DFT results

Crystal & Space group & Functional & Calculated VBM–CBM gap [eV] & measured \\
\hline
beta-LiSn & - & DFT-r2SCAN & 0.00 & LiSn (P2/m): band gap = 0 eV (metallic, no gap) \\
ZrSe$_2$S & No. 62 & DD-r2SCANH with spin-orbit coupling & 1.55 & - \\
CuZn$_3$BS$_5$ & No. 1 & HSEsol & 3.29 & - \\
BeMn2O4 & I41/amd & r2SCAN+U & 1.72 & - \\
LuRhS$_3$ & No. 62 & DFT-HSE06 & 1.03 & - \\
Ta$_3$Ir & No. 223 & DFT-r2SCAN & 0.00 & band gap = 0 eV (A15, a metal, no gap) \\
KCaZr$_2$F$_{11}$ & No. 2 & DFT-r2SCAN & 7.09 & - \\
CdO$_{6}$Sr$_{2}$W & R$\bar{3}$ & DFT-HSE06 & 4.76 & - \\
YLF (LiYF$_4$) & - & DFT-HSE06 & 10.29 & band gap = 10.3 eV (scheelite, single crystal) \\
Fe$_3$Rh & No. 223 & DFT-PBE & 0.00 & - \\
ordered Sc$_{0.75}$In$_{0.25}$N & No. 221 & DFT-HSE06 & 1.43 & - \\
BaYAgSe3 & Cmcm & DFT-HSE06 & 2.07 & - \\